Formula & Symmetry & Case & Method & Result & experiment \\
\hline
trigonal Cd2 Mg1 O6 Zn3 & P31m & - & DFT (r2SCAN) & cell length a 5.816 Å; cell length c 5.395 Å; theoretical density 5.687 g/cc; mean nearest-neighbour (NN) spacing 1.992 Å; minimum interatomic distance 1.924 Å & - \\
tetragonal Al1 In1 Sb2 & P-4m2 & Ga_Al center, doped at 1 in 8, biaxially strained by -2.25% in the (001) plane & DFT (PBEsol) & cell length a 4.372 Å; cell length c 6.493 Å; mean distance between the dopant and its 4 nearest neighbours 2.649 Å; change in cell volume per atom -0.073 % & - \\
orthorhombic lead(IV) sulfide & Ibam & In_Pb center, 25% In-doped, under +1% (100) epitaxial strain & DFT (PBEsol) & cell length a 5.902 Å; lattice parameter b 6.131 Å; cell length c 7.536 Å; mean distance between the dopant and its 8 nearest neighbours 3.006 Å; change in cell volume per atom -1.551 % & - \\
rhombohedral Al1 In1 P1 Sb1 & R3m & - & DFT (r2SCAN) & cell length a 4.275 Å; cell length c 20.82 Å & - \\
monoclinic In1 N2 Sc1 & C2/m & C_N center (next to 2 In and 4 Sc), 1 in every 16 substituted & DFT (PBEsol) & cell length a 10.72 Å; lattice parameter b 3.250 Å; cell length c 5.561 Å; mean distance between the dopant and its 6 nearest neighbours 2.291 Å; change in cell volume per atom 0.659 % & - \\
tetragonal Ba1 Cu2 O5 Y1 & P4/mmm & - & DFT (PBE) & cell length a 3.892 Å; cell length c 7.563 Å & - \\
trigonal B2 Ga3 In1 P6 & P3m1 & Al_Ga center (site 2 of 3), 1 in every 9 substituted & DFT (PBEsol) & cell length a 3.655 Å; cell length c 18.57 Å; mean distance between the dopant and its 4 nearest neighbours 2.309 Å; change in cell volume per atom 0.145 % & - \\
1T-tin diselenide & - & Al_Sn center, 1 in every 9 substituted & r2SCAN+D3(BJ) & cell length a 3.823 Å; cell length c 5.980 Å; mean distance between the dopant and its 6 nearest neighbours 2.596 Å; change in cell volume per atom -4.036 % & - \\
tetragonal Al2 Co1 Pt1 & P4/mmm & Mn_Co center, 1 in every 8 substituted & DFT (PBEsol) & cell length a 2.974 Å; cell length c 5.804 Å; mean distance between the dopant and its 8 nearest neighbours 2.479 Å; change in cell volume per atom -0.024 % & - \\
cubic aluminum nitride & F-43m & O_N center, 1 in every 27 substituted & DFT (r2SCAN) & cell length a 4.368 Å; mean distance between the dopant and its 4 nearest neighbours 1.959 Å; change in cell volume per atom -0.099 % & - \\
ilmenite-type magnesium metastannate & - & - & DFT (PBE) & cell length a 5.329 Å; cell length c 14.29 Å; theoretical density 5.417 g/cc; mean nearest-neighbour (NN) spacing 2.063 Å; minimum interatomic distance 2.058 Å & a = 5.25, c = 14.09 Å (ilmenite, X-ray diffraction) \\
orthorhombic As1 Ce1 Ga1 Ni2 & Fmm2 & - & DFT (PBEsol) & cell length a 5.748 Å; lattice parameter b 5.752 Å; cell length c 9.702 Å; theoretical density 8.328 g/cc; mean nearest-neighbour (NN) spacing 2.498 Å; mean separation ⟨d⟩ between arsenic and its 5 closest neighbors 2.374 Å & - \\
orthorhombic Mo1 Se3 Te1 W1 & Pmn21 & - & PBE+D3(BJ) & cell length a 3.332 Å; lattice parameter b 5.767 Å; cell length c 13.07 Å; theoretical density 8.518 g/cc; mean nearest-neighbour (NN) spacing 2.563 Å; average interlayer spacing 6.537 Å & - \\
InGa2Al2As5 & Cm & Zn substituting for Ga (site 1 of 2), 1 in 6 & DFT (PBEsol) & cell length a 7.034 Å; lattice parameter b 4.066 Å; cell length c 16.78 Å; mean distance between the dopant and its 4 nearest neighbours 2.440 Å; change in cell volume per atom -0.420 % & - \\
As2S3 & - & sheet & DFT (PBEsol) & cell length a 4.119 Å; lattice parameter b 11.39 Å; thickness between the outermost atoms 2.683 Å & - \\
rhombohedral In1 O3 Sc1 & R-3 & - & DFT (PBE) & cell length a 5.464 Å; cell length c 14.55 Å; theoretical density 5.502 g/cc; mean nearest-neighbour (NN) spacing 2.091 Å; minimum interatomic distance 2.076 Å & - \\